Computed values

PBE+D3(BJ) predicts that ReSSe in R3m, no. 160 has a density of 9.104 g/cm^3, a mean NN distance of 2.438 Å, a lattice constant a of 3.131 Å, a unit cell dimension c of 19.16 Å and an average distance from the Re site to its 6 nearest neighbors of 2.474 Å. DFT (PBEsol) gives TiSiO4 in Cmmm, no. 65 (-1.5% biaxial strain in the (010) plane) (remark: doubtful) a static relative permittivity of 45.3. In the lab, Ti0.5Si0.5O2 (alloy) shows a static permittivity of 23 (sol-gel film calcined at 600 C, 0.5 kHz to 13 MHz, approximate). WC gives Al3Cu2 in P-3m1, no. 164 (remark: doubtful: it includes the strain energy of another functional's geometry) a ΔEf of -0.18 eV per atom. DFT (PBE) gives MnFe3 in P-6m2, no. 187 an atomic volume of 10.3 Å^3/atom.